First-principles data

When M'-type GdTaO4 ((001) plane strained biaxially by +1%) is calculated with PET-OMat-S (machine-learned potential), the ΔE vs. the undeformed cell is 1.790 meV per atom and the average in-plane normal stress (+ tensile, − compressive) is 2.135 GPa. We ran PET-OMat-S (machine-learned potential) on orthorhombic Cu2SnSiO6 (Pmm2) (+1.5% shear, axes [100] and [010]) (remark: not the ground state) and found that its wavenumber of the lowest-lying optical phonon at the Brillouin zone centre (negative if imaginary) is 26.06 cm^-1. We ran DFT-r2SCAN on tetragonal SrCuSF (P4/nmm) and found that its shear modulus (VRH average) is 37.94 GPa, its Young's modulus E in the Hill approximation is 97.34 GPa, its elastic modulus C11 is 143.4 GPa, its elastic modulus C12 is 34.12 GPa and its elastic modulus C13 is 53.44 GPa. When tetragonal Ga2AlP3 (I-4m2) ((001) plane strained biaxially by +1.5%) is calculated with PET-OMat-S (machine-learned potential), the V/N is 21.2 Å³/atom. When TiV2C2 (Immm) is calculated with PBEsol+DMFT, the long-time d-shell moment in the paramagnet (maximum over sites) is 0.094 Bohr magnetons, the max. instantaneous d moment is 1.753 Bohr magnetons and the quasiparticle mass enhancement 1/Z is 1.180. When Hf2RuRh (Fm-3m) (on the lattice of Ti2RuRh) is calculated with DFT-HSE06, the D(E) averaged from about 0.2 eV below to about 0.2 eV above EF is 0.569 states/eV per atom and the average Fermi velocity is 5.302 10⁵ m/s. We ran DFT-PBEsol on tetragonal Sn2PbSi5 (P-42m) (ε_[001] = -2.25%, uniaxial) (remark: without LO-TO splitting) and found that its top zone-centre optical mode is 424 cm^-1. When orthorhombic Nb6MoW2Pt3 (Immm) is calculated with DFT-PBEsol (remark: doubtful: the cells may differ in a second way, such as a distortion that only some of them made, so their differences needn't come from the stated change), the average distance from Mo to its 8 nearest neighbors is 2.799 Å and the average distance from W to its 8 nearest neighbors is 2.763 Å. When orthorhombic CaLu2O4 (Cmcm) is calculated with DFT-PBEsol (remark: without LO-TO splitting), the top zone-centre optical mode is 612 cm^-1. As measured, TiS2 (A (low-temperature solid), P-3m1) has a formation enthalpy of -407.1 kJ/mol, or -1.4064 eV/atom (298 K). When cubic TiS2 is calculated with WC (remark: doubtful: it includes the strain energy of another functional's geometry), the ΔEf is -1.45 eV atom⁻¹. We ran MACE-MPA-0 (machine-learned potential) on trigonal La3In2Al (P-3m1) and found that its bulk modulus B is 48 GPa. When half-Heusler HfRhAs is calculated with DFT-PBEsol, the V/N is 18.2 Å³/atom.